DFT results

Q: What does r2SCAN+rVV10 shifted to the HSE06 gap give for Cl$_8$Cu$_2$SnTl (space group P-1)?
A: The RI (long-wavelength limit) is 2.15, the electronic contribution to the dielectric constant is 4.64, the 589 nm refractive index is 1.86, the long-wavelength birefringence is 0.444, the Δn at 589 nm is 0.231 and the direct absorption onset at α = 1 μm⁻¹ is 1.05 eV.

Task: estimate the r2SCAN meta-GGA result for Mn$_2$Na$_2$S$_6$Ti (space group C2/m).
Answer: electron effective mass for density of states calculations 6.4 m_0, 300 K effective density of conduction-band states N$_C$ 4.1e+20 per cm³, energy of the next same-spin conduction band above the lowest conduction band 0.15 eV, effective mass (holes) 2.9 m_0, hole density-of-states effective mass 6.1 m_0 and N$_v$ at 300 K 3.8e+20 per cm³

Q: What does r2SCAN+U give for Fe$_2$O$_6$Ra$_3$ (space group I4/mmm)?
A: The mean atoms-in-molecules (AIM) basin volume for Ra is 26.3 Å³, the mean atoms-in-molecules (AIM) basin volume for Fe is 9.6 Å³ and the mean atoms-in-molecules (AIM) basin volume for O is 14.2 Å³.

Task: estimate the r2SCAN+rVV10 result for Ba2BePaS5 (space group P21).
Answer: size of the spin moment per protactinium atom with spin-orbit interaction included 0.82 Bohr magnetons

Task: estimate the r2SCAN meta-GGA result for InMgS$_4$Y (space group Imma).
Answer: formation energy per atom -1.59 eV atom⁻¹

Task: estimate the r2SCAN+U result for tetragonal BiCoO$_3$.
Answer: ratio of bulk modulus to shear modulus 2.27, longitudinal sound velocity v$_L$ 4.21 km s⁻¹, transverse sound velocity 2.22 km s⁻¹, v$_m$ 2.48 km s⁻¹, Debye temperature (Θ$_D$) 313 K and minimum lattice thermal conductivity 0.86 W/mK

Task: estimate the r2SCAN meta-GGA result for ScZrNi2 (space group Amm2).
Answer: DOS at E$_F$ 0.62 per eV per atom

Task: estimate the r2SCAN meta-GGA result for K5Hf2F13 (space group C2/m).
Answer: energy separation between the two highest valence bands 0.00 eV

Task: estimate the r2SCAN+rVV10 result for Cr$_2$Rb$_2$Te$_6$U (space group C2/m).
Answer: d$_{NN}$(Cr–Te) 2.78 Å, d$_{NN}$(U–Te) 3.04 Å and d$_{NN}$(Rb–Te) 3.60 Å

Task: estimate the r2SCAN+rVV10 result for U(C$_2$O$_4$)$_2$·2H$_2$O (space group C2/c).
Answer: U local moment 1.75 Bohr magnetons

Q: What does r2SCAN+rVV10 give for C14H15IO4S (space group P-1)?
A: The formation energy per atom is -0.22 eV atom⁻¹.

Q: What does r2SCAN+rVV10 give for C$_{14}$H$_{12}$N$_2$O$_5$S (space group P2$_1$)?
A: The energy separation between the two highest valence bands is 0.00 eV.

Q: What does r2SCAN+U+rVV10 give for MnMo2F12 (space group P-1)?
A: The elastic constant C$_{45}$ is 3.2 GPa, the elastic constant C$_{46}$ is 0.1 GPa and the elastic constant C$_{56}$ is -4.1 GPa.

Task: estimate the HSE06 hybrid DFT result for YGaF6 (space group Fm-3m).
Answer: calculated bandgap energy 9.03 eV

Q: What does r2SCAN+rVV10 give for RbLiHg2Br6 (space group P1, No. 1)?
A: The Li quadrupolar coupling magnitude is 0.066 MHz and the highest zero-field quadrupole resonance frequency of the Li nuclei is 0.034 MHz.

Task: estimate the r2SCAN+rVV10 result for Cs2CdZrS4 (space group Fddd).
Answer: mean Bader charge on cesium atoms 0.83 e, mean Bader charge on cadmium atoms 0.79 e, mean Bader charge on zirconium atoms 2.00 e and mean Bader charge on sulfur atoms -1.11 e

Q: What does r2SCAN meta-GGA give for NiPd$_3$Zn$_{12}$ (space group P4/mmm)?
A: The reflectance (λ = 450 nm) is 56 %, the reflectance (λ = 550 nm) is 55 %, the reflectance (λ = 633 nm) is 57 % and the reflectance (λ = 650 nm) is 61 %.

Task: estimate the r2SCAN meta-GGA result for Cu$_2$EuF$_2$Se$_2$Sr (space group P4mm).
Answer: calculated smallest direct gap 0.44 eV

Task: estimate the r2SCAN+rVV10 result for C$_{12}$H$_{18}$F$_4$O$_6$ (space group P2$_1$2$_1$2).
Answer: mean atoms-in-molecules (AIM) basin volume for C 6.7 Å³, mean atoms-in-molecules (AIM) basin volume for H 5.9 Å³, mean atoms-in-molecules (AIM) basin volume for O 15.4 Å³ and mean atoms-in-molecules (AIM) basin volume for F 15.8 Å³

Task: estimate the r2SCAN meta-GGA result for CoNi2 (space group Cm).
Answer: volume 10.6 A^3/atom

Task: estimate the r2SCAN meta-GGA result for AsNi$_2$PSr$_2$ (space group P-6m2).
Answer: reflectance (λ = 450 nm) 29 %, reflectance (λ = 550 nm) 49 %, reflectance (λ = 633 nm) 47 % and reflectance (λ = 650 nm) 48 %

Task: estimate the r2SCAN meta-GGA result for In$_{13}$Mg$_{11}$ (space group Cmmm).
Answer: In-5s N(E$_F$) per eV per In atom 0.10 and In-5p N(E$_F$) per eV per In atom 0.41

Task: estimate the r2SCAN+U result for C$_2$CaCeFO$_6$ (space group C2/c).
Answer: d$_{NN}$(C–O) 1.28 Å, d$_{NN}$(Ca–O) 2.36 Å and d$_{NN}$(Ce–F) 2.39 Å

Task: estimate the r2SCAN+rVV10 result for Bi$_2$K$_3$S$_6$Sc (space group C2/m).
Answer: volume 25.4 A^3/atom